Simulation summary

* ordered Mg$_{0.5}$Hg$_{0.5}$PbP$_2$ (I$\bar{4}$, No. 82): PBEsol heat of formation 0.07 eV/atom